Simulation summary

amorphous InGaZnO4, O atom (bonded to 2 In and 1 Ga; to 2 In and 2 Ga without the defect; 3.27 Å from the defect) at an O vacancy (charge +2; the missing O was bonded to 1 Ga and 3 Zn; nearest metals Zn at 2.1 Å, Zn at 2.6 Å, Zn at 2.7 Å, Ga at 2.9 Å and In at 3.5 Å) / r²SCAN (remark: not checked against measurements; a learned potential made the glass; without the cell's charged background, about 0.2 eV higher per unit of positive charge; with the core hole its sign may differ) / initial-state O 1s binding-energy shift (relative to its element's mean in the defect-free film): -0.09 eV / initial-state O 1s binding-energy shift (relative to the same atom without the defect): 0.00 eV